Simulation summary

HfW<sub>2</sub>MoSi<sub>4</sub> (Pm) / r²SCAN+SOC / mean density of states in a window of roughly ±0.2 eV centred on E<sub>F</sub>: 0.412 states/eV per atom
SrCu2Sn2 (C2/m), +1% uniaxial strain along [001] / r²SCAN+D3(BJ) / mean density of states in a window of roughly ±0.2 eV centred on E<sub>F</sub>: 0.368 states/eV per atom / total energy per atom referenced to zero strain: 0.623 meV/atom / uniaxial stress (+ tensile, − compressive): 1.003 GPa
Au<sub>2</sub>Ag<sub>2</sub>SnSb (I4mm) / SOGGA11 / mean density of states in a window of roughly ±0.2 eV centred on E<sub>F</sub>: 0.359 states/eV per atom
Ti<sub>3</sub>VC<sub>2</sub>As<sub>2</sub> (P3m1), constrained to the Ti<sub>3</sub>VC<sub>2</sub>Sb<sub>2</sub> lattice / PBEsol / mean density of states in a window of roughly ±0.2 eV centred on E<sub>F</sub>: 0.488 states/eV per atom